1. aluminum arsenide (AlAs): Boltzmann equation in r2SCAN max/min LTC anisotropy at 300 K (DFT-r2SCAN + BTE) 1.00, smallest eigenvalue of the κL tensor at 300 K (r2SCAN-BTE) 101.92 W m-1 K-1, mean phonon Γ/ω (r2SCAN, 300 K) 0.3 %, r2SCAN BTE lattice thermal conductivity at 300 K, averaged over x, y and z 101.92 W m-1 K-1 [experiment: thermal conductivity 0.91 W/(cm K)]
2. ordered GaSb0.5P0.5 [R3m]: Boltzmann equation in r2SCAN (remark: without scattering by electrons) max/min LTC anisotropy at 300 K (DFT-r2SCAN + BTE) 1.17, smallest eigenvalue of the κL tensor at 300 K (r2SCAN-BTE) 22.61 W m-1 K-1, r²SCAN-calculated mean κph at 300 K 25.1 W m-1 K-1
3. CuIn2AsSe2 [I-4m2]: Boltzmann equation in r2SCAN+rVV10 (remark: without scattering by electrons) max/min LTC anisotropy at 300 K (DFT-r2SCAN + BTE) 1.42, smallest eigenvalue of the κL tensor at 300 K (r2SCAN-BTE) 5.87 W m-1 K-1, isotropically averaged lattice contribution to the thermal conductivity at 300 K (vdW-corrected r2SCAN) 7.5 W m-1 K-1
4. CaAs2P [P-1]: Boltzmann equation in r2SCAN (remark: without scattering by electrons) max/min LTC anisotropy at 300 K (DFT-r2SCAN + BTE) 1.81, smallest eigenvalue of the κL tensor at 300 K (r2SCAN-BTE) 2.42 W m-1 K-1, r²SCAN-calculated mean κph at 300 K 3.28 W m-1 K-1
5. CdSnGeAsP [P1]: Boltzmann equation in r2SCAN+rVV10 (remark: without scattering by electrons) max/min LTC anisotropy at 300 K (DFT-r2SCAN + BTE) 1.60, smallest eigenvalue of the κL tensor at 300 K (r2SCAN-BTE) 2.45 W m-1 K-1, r2SCAN BTE lattice thermal conductivity at 300 K, averaged over x, y and z 3.29 W m-1 K-1
6. Mg2CdSe3 [Cc]: Boltzmann equation in r2SCAN+rVV10 max/min LTC anisotropy at 300 K (DFT-r2SCAN + BTE) 1.16, smallest eigenvalue of the κL tensor at 300 K (r2SCAN-BTE) 4.95 W m-1 K-1, r2SCAN+vdW average phonon linewidth-to-frequency ratio at 300 K 1.0 %, r2SCAN BTE lattice thermal conductivity at 300 K, averaged over x, y and z 5.30 W m-1 K-1
7. Mg2ZnTe3 [Cc]: Boltzmann equation in r2SCAN max/min LTC anisotropy at 300 K (DFT-r2SCAN + BTE) 1.12, smallest eigenvalue of the κL tensor at 300 K (r2SCAN-BTE) 10.25 W m-1 K-1, ⟨Γ/ω⟩ (phonon BTE, r2SCAN, 300 K) 0.90 %, r²SCAN-calculated mean κph at 300 K 10.7 W m-1 K-1
8. kesterite Cu2ZnSnSe4 [I-4]: Boltzmann equation in r2SCAN (remark: without scattering by electrons) max/min LTC anisotropy at 300 K (DFT-r2SCAN + BTE) 1.06, smallest eigenvalue of the κL tensor at 300 K (r2SCAN-BTE) 7.03 W m-1 K-1, r²SCAN-calculated mean κph at 300 K 7.17 W m-1 K-1 [experiment: thermal conductivity 3.2 W/(m K)]
9. cadmium polonide (CdPo) [F-43m]: Boltzmann equation in r2SCAN+rVV10 (remark: without scattering by electrons) max/min LTC anisotropy at 300 K (DFT-r2SCAN + BTE) 1.00, smallest eigenvalue of the κL tensor at 300 K (r2SCAN-BTE) 2.46 W m-1 K-1, r2SCAN BTE lattice thermal conductivity at 300 K, averaged over x, y and z 2.46 W m-1 K-1
10. NiSc7Br12 [R-3]: Boltzmann equation in r2SCAN (remark: without scattering by spins) max/min LTC anisotropy at 300 K (DFT-r2SCAN + BTE) 1.31, smallest eigenvalue of the κL tensor at 300 K (r2SCAN-BTE) 1.05 W m-1 K-1, r²SCAN-calculated mean κph at 300 K 1.15 W m-1 K-1
11. ScInTe2 [R-3m]: Boltzmann equation in r2SCAN (remark: without scattering by electrons) max/min LTC anisotropy at 300 K (DFT-r2SCAN + BTE) 1.81, smallest eigenvalue of the κL tensor at 300 K (r2SCAN-BTE) 0.63 W m-1 K-1, r²SCAN-calculated mean κph at 300 K 0.966 W m-1 K-1
12. Dy5Ru2Te2 [Cmce]: Boltzmann equation in r2SCAN (remark: without scattering by electrons; metallic, and in good metals electrons carry most of the heat; the lattice part leaves out scattering by electrons, so may be too high) max/min LTC anisotropy at 300 K (DFT-r2SCAN + BTE) 1.29, smallest eigenvalue of the κL tensor at 300 K (r2SCAN-BTE) 0.48 W m-1 K-1, r2SCAN BTE lattice thermal conductivity at 300 K, averaged over x, y and z 0.56 W m-1 K-1
13. BeHgSi2As4 [I-4]: Boltzmann equation in r2SCAN max/min LTC anisotropy at 300 K (DFT-r2SCAN + BTE) 1.27, smallest eigenvalue of the κL tensor at 300 K (r2SCAN-BTE) 7.68 W m-1 K-1, mean phonon Γ/ω (r2SCAN, 300 K) 0.8 %, r2SCAN BTE lattice thermal conductivity at 300 K, averaged over x, y and z 9.04 W m-1 K-1
14. chalcopyrite cadmium silicon arsenide: Boltzmann equation in r2SCAN max/min LTC anisotropy at 300 K (DFT-r2SCAN + BTE) 1.11, smallest eigenvalue of the κL tensor at 300 K (r2SCAN-BTE) 7.14 W m-1 K-1, mean phonon Γ/ω (r2SCAN, 300 K) 1.0 %, r2SCAN BTE lattice thermal conductivity at 300 K, averaged over x, y and z 7.66 W m-1 K-1
15. CdInSbS [R3m]: Boltzmann equation in r2SCAN+rVV10 (remark: without scattering by electrons) max/min LTC anisotropy at 300 K (DFT-r2SCAN + BTE) 1.12, smallest eigenvalue of the κL tensor at 300 K (r2SCAN-BTE) 6.39 W m-1 K-1, r2SCAN BTE lattice thermal conductivity at 300 K, averaged over x, y and z 6.89 W m-1 K-1, orientationally averaged lattice contribution to the thermal conductivity for a crystallite size of 20 nm at 300 K (vdW-corrected r2SCAN) 1.69 W m-1 K-1
16. EuIr2P2 [P3221]: Boltzmann equation in r2SCAN (remark: without scattering by spins) max/min LTC anisotropy at 300 K (DFT-r2SCAN + BTE) 1.83, smallest eigenvalue of the κL tensor at 300 K (r2SCAN-BTE) 4.34 W m-1 K-1, r²SCAN-calculated mean κph at 300 K 5.54 W m-1 K-1
17. Li4Ti5O12 [C2/c]: Boltzmann equation in r2SCAN max/min LTC anisotropy at 300 K (DFT-r2SCAN + BTE) 1.55, lattice thermal conductivity along the least conductive direction at 300 K (r2SCAN) 1.64 W m-1 K-1, ⟨Γ/ω⟩ (phonon BTE, r2SCAN, 300 K) 7.82 %, r2SCAN BTE lattice thermal conductivity at 300 K, averaged over x, y and z 2.09 W m-1 K-1
18. Ga7BN8 [Cm]: Boltzmann equation in r2SCAN max/min LTC anisotropy at 300 K (DFT-r2SCAN + BTE) 1.16, smallest eigenvalue of the κL tensor at 300 K (r2SCAN-BTE) 45.69 W m-1 K-1, mean phonon Γ/ω (r2SCAN, 300 K) 0.5 %, r²SCAN-calculated mean κph at 300 K 49.02 W m-1 K-1
19. Gd2HgO4 [C2/m]: Boltzmann equation in r2SCAN (remark: without scattering by spins) max/min LTC anisotropy at 300 K (DFT-r2SCAN + BTE) 1.50, lattice thermal conductivity along the least conductive direction at 300 K (r2SCAN) 4.22 W m-1 K-1, r2SCAN BTE lattice thermal conductivity at 300 K, averaged over x, y and z 5.36 W m-1 K-1
20. La2CF [R-3m]: Boltzmann equation in r2SCAN (remark: without scattering by electrons; metallic, and in good metals electrons carry most of the heat; the lattice part leaves out scattering by electrons, so may be too high) max/min LTC anisotropy at 300 K (DFT-r2SCAN + BTE) 3.96, smallest eigenvalue of the κL tensor at 300 K (r2SCAN-BTE) 1.69 W m-1 K-1, r²SCAN-calculated mean κph at 300 K 5.01 W m-1 K-1
21. Sn5Se7 [C2/m]: Boltzmann equation in r2SCAN (remark: without scattering by electrons) max/min LTC anisotropy at 300 K (DFT-r2SCAN + BTE) 4.79, smallest eigenvalue of the κL tensor at 300 K (r2SCAN-BTE) 0.36 W m-1 K-1, r²SCAN-calculated mean κph at 300 K 0.90 W m-1 K-1
22. CuMg30AlO32 [P4/mmm]: Boltzmann equation in r2SCAN max/min LTC anisotropy at 300 K (DFT-r2SCAN + BTE) 1.02, smallest eigenvalue of the κL tensor at 300 K (r2SCAN-BTE) 20.10 W m-1 K-1, ⟨Γ/ω⟩ (phonon BTE, r2SCAN, 300 K) 0.93 %, r²SCAN-calculated mean κph at 300 K 20.31 W m-1 K-1
23. Cu3AsTe4 [I-42m]: Boltzmann equation in r2SCAN (remark: without scattering by electrons; metallic, and in good metals electrons carry most of the heat; the lattice part leaves out scattering by electrons, so may be too high) max/min LTC anisotropy at 300 K (DFT-r2SCAN + BTE) 1.26, smallest eigenvalue of the κL tensor at 300 K (r2SCAN-BTE) 5.20 W m-1 K-1, r2SCAN BTE lattice thermal conductivity at 300 K, averaged over x, y and z 6.10 W m-1 K-1 [experiment: Cu3AsTe4 (phase not stated): thermal conductivity 5.9 W/(m K) (300 K)]
24. Ca3Ag2Zn2P4 [P-3m1]: Boltzmann equation in r2SCAN (remark: without scattering by electrons) max/min LTC anisotropy at 300 K (DFT-r2SCAN + BTE) 1.77, smallest eigenvalue of the κL tensor at 300 K (r2SCAN-BTE) 1.45 W m-1 K-1, r²SCAN-calculated mean κph at 300 K 2.19 W m-1 K-1